RhPd, (0001) film, about 9 Å thick ({0001} on the underlying hexagonal axes), with Li for the outermost Pd | PBEsol+SOC | work function Φ: 3.58 eV
GaIn₂N₃ (No. 157), neutral gallium vacancy (VGa), 36-atom simulation cell | BLYP+D3 | total magnetic moment per cell: 3 μ_B | largest local spin magnetic moment μ_spin: 0.626 μ_B
AgCu5P (P4/mmm), neutral Cu vacancy (12-fold site), 28-atom cell | r2SCAN | mean outward displacement of first-shell atoms from the defect site: -0.001 Å | displacement d_max of the most displaced host atom: 0.077 Å
Ga₂LaPdZn (100) surface (No. 119), 8.7 Å thick layer | HSE06 | density of states within about 0.2 eV of the Fermi energy: 0.390 states/eV per atom
AgSr₂ (101) surface (No. 140), 7.9 Å thick layer | HSE12s | work function Φ: 2.55 eV
CaGa₂Mg (No. 123), silver-for-magnesium substitution (AgMg), 1 of 8 replaced | optPBE-vdW (remark: doubtful: it includes the strain energy of another functional's geometry) | ΔE_sub: 0.52 eV
GeTe (No. 156), two-dimensional structure, 2-layer slab | r2SCAN+rVV10 (remark: doubtful) | E_vac − E_VBM: 5.08 eV
Ni2AgSn4 (R-3m), (10-11) surface, 10.9 Å film | r2SCAN | specific surface energy: 0.82 J/m²
Cu₃Ga₄IrSr₂ (No. 115) | HISS | density of states within about 0.4 eV of the Fermi energy: 0.378 states/eV per atom
WPt3 (Pmmn), (100) surface, 9.1 Å film | HSEsol+SOC (remark: doubtful: it includes the strain energy of another functional's geometry) | specific surface energy: 2.38 J/m²
As₂Ca₂Pt (110) surface (No. 12), 7.9 Å thick layer | PBEsol | density of states within about 0.2 eV of the Fermi energy: 0.487 states/eV per atom
HfP₃Y₂ (No. 164), neutral helium interstitial defect (Heᵢ), 24-atom simulation cell | OFR2 | density of states within about 0.4 eV of the Fermi energy: 0.247 states/eV per atom
La4PtSeS2 (P2/m), P substituting for S (site 1 of 2), 1 in 8 | r2SCAN+SOC | density of states within about 0.4 eV of the Fermi energy: 0.651 states/eV per atom
AlSiTa₄ (No. 97) | r2SCAN | density of states within about 0.2 eV of the Fermi energy: 0.574 states/eV per atom
Au₂MgSc₃ (No. 123), neutral magnesium-on-scandium antisite defect (MgSc) (14-fold site), 54-atom simulation cell | HSE12s | density of states within about 0.4 eV of the Fermi energy: 0.575 states/eV per atom
PbSSeSn (No. 8) | PBEsol | formation energy from the elements: -0.48 eV/atom